| Formula | Space group | System | Theory | Remark | Result | experiment |
|---|---|---|---|---|---|---|
| Ru3NbTa2 | P4/mmm | - | PET-OMat-S (machine-learned potential) | - | formation enthalpy -0.28 eV atom⁻¹ | - |
| Pb2Sn2Se3S | - | sheet | DFT (PBEsol) | - | average nearest-neighbor distance 2.690 Å; thickness excluding van der Waals radii 2.819 Å; unit-cell parameter a 6.014 Å; average distance between each S atom and its closest neighbour 2.636 Å; average distance between each Se atom and its closest neighbour 2.708 Å | - |
| bixbyite indium(III) oxide | Ia-3 | neutral indium vacancy (site 2 of 2), supercell of 40 atoms | AM05 | - | calculated largest eigenvalue gap in the neighborhood of the Fermi level 0.966 eV; calculated electronic gap between occupied and empty levels 0.000 eV | undoped In2O3 (Ia-3): band gap 2.6 eV |
| ordered Pt3Li3ZnSn0.5Ge0.5 | Fmm2 | - | PET-OMat-S (machine-learned potential) | - | formation enthalpy -0.50 eV atom⁻¹ | - |
| TiSn2Se6 | R-3 | - | rev-vdW-DF2 | doubtful: it includes the strain energy of another functional's geometry | formation enthalpy -0.54 eV atom⁻¹ | - |
| NaCl (sodium chloride) | - | (1 1 0) surface plane, 11.9 Å thick layer | DFT (PBEsol) | - | surface energy σ 0.35 J m⁻² | NaCl (Fm-3m): surface energy 0.3 J/m² (in air, splitting) |
| PdLi | P-6m2 | (11-20) surface plane, 6.9 Å thick layer | LDA (VWN) | doubtful | density of states within about 0.2 eV of the Fermi energy 0.416 states/eV per atom | - |
| ordered Ga0.2Al0.8P | Cm | neutral phosphorus vacancy (site 2 of 5), supercell of 30 atoms | HSEsol | doubtful | net spin magnetic moment per cell 0.500 Bohr magnetons; maximum spin magnetic moment on a single atom 0.066 Bohr magnetons | - |
| bcc iron | - | - | DFT (PBE) | - | density of states within about 0.4 eV of the Fermi energy 0.921 states/eV per atom; spin polarization ratio near the Fermi energy 27.69 %; maximum spin magnetic moment on a single atom 2.277 Bohr magnetons | ordered moment 2.18 μB (for Fe, spin moment, 3d plus 4s, neutron diffraction) |
| rock-salt lead selenide | - | neutral lead vacancy, supercell of 32 atoms | DFT (PBE) | doubtful | net spin magnetic moment per cell 0.321 Bohr magnetons; maximum spin magnetic moment on a single atom 0.015 Bohr magnetons | - |
| Mo (molybdenum) | - | (0 0 1) surface plane, 9.4 Å thick layer | r2SCAN meta-GGA | - | work function Φ 3.76 eV | work function 4.53 eV (bcc, single crystal, (001) face) |
| α-quartz germania | - | (0001) surface plane, 5.8 Å thick layer | DFT (PBE) | - | surface energy σ 1.53 J m⁻² | - |
| ordered Ge0.875Si0.125 | R3m | aluminum replacing germanium (site 3 of 7), on 1 of 28 sublattice sites | r2SCAN meta-GGA | - | unit-cell parameter a 3.987 Å; lattice parameter c 39.20 Å; mean dopant–neighbour distance over the 4 closest atoms 2.444 Å; relative variation of the volume per atom 0.279 % | - |
| NbHfCN | P3m1 | oxygen replacing nitrogen, on 1 of 9 sublattice sites | DFT (PBEsol) | - | density of states within about 0.4 eV of the Fermi energy 0.221 states/eV per atom | - |
| Ga2NAs | P-4m2 | - | DFT (PBE) | - | unit-cell parameter a 3.647 Å; lattice parameter c 5.152 Å | - |
| CsLiMoO4 (cesium lithium molybdate) | F-43m | magnesium replacing lithium, on 1 of 4 sublattice sites | r2SCAN+rVV10 | doubtful | net spin magnetic moment per cell 1 Bohr magnetons | - |